We ran a mean-field microkinetic model on rev-vdW-DF2 (worse than guessing on published processes) on thermal ALD of WSi2 on Si-terminated tetragonal WSi2(112) from W(CO)6, then SiH3Cl (doses: 10 Pa for 2 s then 100 Pa for 10 s, with 5 s purges) (remark: this model missed its lab check; growth from the precursor alone may be false; the model has no sink for the precursor's carbon, so any that stays limits growth; some by-products' volatility is assumed; saturation is unsure, as dense layers rebuild the surface; no growth of WSi2, with solid SiC favoured; that may be false, as this functional puts deposition too far uphill) and found that its net Si atom uptake per ALD cycle at 100 °C is 0.00 atoms/nm², its net W atom uptake per ALD cycle at 100 °C is 0.00 atoms/nm², its net Si atom uptake per ALD cycle at 200 °C is 0.023 atoms/nm² and its net W atom uptake per ALD cycle at 200 °C is 0.012 atoms/nm².

We ran a mean-field microkinetic model on optB88-vdW//rev-vdW-DF2 (worse than guessing on published processes) on thermal ALD of TiSi2 on Si-terminated C49-TiSi2(021) (axes a < c < b) from Ti(N(CH3)2)4, then Si2Cl6, then H2 (doses: 10 Pa for 2 s then 100 Pa for 10 s then 100 Pa for 10 s, with 5 s purges) (remark: this model missed its lab check; the model has no sink for the precursor's carbon, so any that stays limits growth; no growth of TiSi2, with solid TiN favoured; that may be false, as this functional puts deposition too far uphill; not yet steady) and found that its net Si atom uptake per ALD cycle at 400 °C is 0.00 atoms/nm² and its net Ti atom uptake per ALD cycle at 400 °C is 0.0051 atoms/nm².